First-principles data

Formula; Case; Method; Remark; E_seg relative to a substitutional site in bulk Si (negative if bound) [eV]
As substituting for Si at the Σ5 (210)[001] symmetric tilt grain boundary in diamond-cubic Si; substituting for Si 0.8 Å from the boundary plane, charge 0, one solute atom per 0.99 nm²; r²SCAN; "not checked against measurements; a carrier is delocalized, so it depends on the cell's size"; -0.11